DFT results

## Ti5Si [R32, no. 155]
phonons alone in r²SCAN, at 300 K results
electron mean free path λ at 300 K (r2SCAN, with any SOC correction): 2.6 nm
electron-phonon resistivity ρe-ph at T = 300 K: 77.85 uOhm cm